luzonite Al₀.₂₅Ga₀.₇₅As | PBEsol+D3(BJ) | highest zone-center phonon frequency of the computed cell: 371.1 cm^-1 | ΔH_mix relative to GaAs (F-43m) and AlAs (F-43m): 2.878 meV atom⁻¹
tetragonal ordered CdTe₀.₅Se₀.₅ (P-4m2) | PW91 | highest zone-center phonon frequency of the computed cell: 161.8 cm^-1
rhombohedral ordered LiTa₀.₅Nb₀.₅O₃ (R3) | SevenNet-0 (machine-learned potential) | highest zone-center phonon frequency of the computed cell: 861.7 cm^-1 | ΔH_mix relative to LiTaO₃ (R3c) and LiNbO₃ (R3c): 1.328 meV atom⁻¹
tetragonal Y₂O₂Se (I4/mmm) | DFT (PBE) | highest zone-center phonon frequency of the computed cell: 607.2 cm^-1
rhombohedral K₄NaCuSb₂ (R-3m) | DFT (PBEsol) | highest zone-center phonon frequency of the computed cell: 243.6 cm^-1
InSbGaAl2As5 (Cm) | PET-MAD-S 1.6 (machine-learned potential) | highest zone-center phonon frequency of the computed cell: 375.5 cm^-1
HfGeW2O10 (Pmm2) | PET-OMat-S (machine-learned potential) | highest zone-center phonon frequency of the computed cell: 935.2 cm^-1
diamond cubic Si (Fd-3m) | DFT-LDA | highest zone-center phonon frequency of the computed cell: 519.6 cm^-1
cubic ZnS | DFT (PBEsol) | highest zone-center phonon frequency of the computed cell: 322.9 cm^-1
trigonal CsRb₂Sn₃Br₉ (P-3m1) | SevenNet-0 (machine-learned potential) | highest zone-center phonon frequency of the computed cell: 150.1 cm^-1
SnGe2Si (I212121) | PET-OMat-S (machine-learned potential) | highest zone-center phonon frequency of the computed cell: 357.3 cm^-1 | ΔH_mix relative to Ge₃Si (P-4m2) and Sn₃Si (P-4m2): 19.05 meV atom⁻¹
Al2SbAs (P3m1) | PET-MAD-S 1.6 (machine-learned potential) | highest zone-center phonon frequency of the computed cell: 350.6 cm^-1
rock-salt ZnO (Fm-3m) | DFT (PBE) | highest zone-center phonon frequency of the computed cell: 433.8 cm^-1
monoclinic ordered Sn₀.₅Ge₀.₂₅Si₁.₂₅C (Pm) | PET-MAD-S 1.6 (machine-learned potential) | highest zone-center phonon frequency of the computed cell: 985.1 cm^-1
monoclinic HfGeZrTiO₈ (Pm) | MACE-MPA-0 (machine-learned potential) | highest zone-center phonon frequency of the computed cell: 749.0 cm^-1
GeS, two-dimensional crystal | PET-OMAD-S (machine-learned potential) (remark: doubtful: it relaxed to a cell whose proportions differ from the given one's by over 8%) | highest zone-center phonon frequency of the computed cell: 332.1 cm^-1
rhombohedral K₂Al₂ZrO₆ (R-3m) | DFT (PBE) | highest zone-center phonon frequency of the computed cell: 872.8 cm^-1
tetragonal ordered Hf₀.₅Zr₀.₅NbO₄ (I-42m) | MACE-MPA-0 (machine-learned potential) | highest zone-center phonon frequency of the computed cell: 675.0 cm^-1 | ΔH_mix relative to HfNbO₄ (P-4m2) and ZrNbO₄ (P-4m2): 0.984 meV atom⁻¹
3C-SiC | PET-OMAD-S (machine-learned potential) | highest zone-center phonon frequency of the computed cell: 812.4 cm^-1 | alloy formation energy referenced to the Fd-3m phases of carbon and silicon: -273.6 meV atom⁻¹
zinc blende BeS (F-43m) | DFT (PBEsol) | highest zone-center phonon frequency of the computed cell: 661.5 cm^-1
cubic ordered Al₀.₂₅Ga₀.₇₅P (P-43m) | rSCAN | highest zone-center phonon frequency of the computed cell: 434.2 cm^-1 | ΔH_mix relative to AlP (F-43m) and GaP (F-43m): 1.905 meV atom⁻¹
rhombohedral YScAl₂O₆ (R32) | SevenNet-l3i5 (machine-learned potential) | highest zone-center phonon frequency of the computed cell: 734.2 cm^-1
orthorhombic Cs₂AgInBr₃Cl₃ (Fmm2) | PET-OMat-S+D3(BJ) (machine-learned potential) | highest zone-center phonon frequency of the computed cell: 236.6 cm^-1
BaSrZr2O6 (Pmn21) | rigid-ion Morse (force field) | highest zone-center phonon frequency of the computed cell: 942.8 cm^-1 | ΔH_mix relative to SrZrO₃ (Pnma) and BaZrO₃ (Pnma): 11.00 meV atom⁻¹
rhombohedral perovskite BiAlO₃ | SevenNet-l3i5+D3(BJ) (machine-learned potential) | highest zone-center phonon frequency of the computed cell: 735.8 cm^-1
Mo2WSe3Te3, sheet | Stillinger-Weber (force field) | highest zone-center phonon frequency of the computed cell: 371.4 cm^-1
trigonal Au₃MgZn₂ (P-3m1) | SevenNet-l3i5 (machine-learned potential) | highest zone-center phonon frequency of the computed cell: 247.7 cm^-1 | ΔH_mix relative to AuZn (Pm-3m) and AuMg (Pm-3m): -9.852 meV atom⁻¹
trigonal ordered LiSe₀.₂₅S₀.₇₅ (P3m1) | PET-OMat-S (machine-learned potential) | highest zone-center phonon frequency of the computed cell: 427.3 cm^-1 | ΔH_mix relative to LiS (P63/mmc) and LiSe (P63/mmc): 8.673 meV atom⁻¹
cubic CdO (F-43m) | MACE-MPA-0+D3(BJ) (machine-learned potential) | highest zone-center phonon frequency of the computed cell: 458.1 cm^-1
MgZn3O4 (Pm-3m) | DFT (PBEsol) | highest zone-center phonon frequency of the computed cell: 474.7 cm^-1 | ΔH_mix relative to MgO (Fm-3m) and ZnO (Fm-3m): -6.229 meV atom⁻¹
tetragonal MoO₃ (P4/nmm) | DFT (PBE) | highest zone-center phonon frequency of the computed cell: 959.4 cm^-1
cubic Cu₄ZrPd₃ (Im-3m) | PET-OMat-S (machine-learned potential) | highest zone-center phonon frequency of the computed cell: 226.0 cm^-1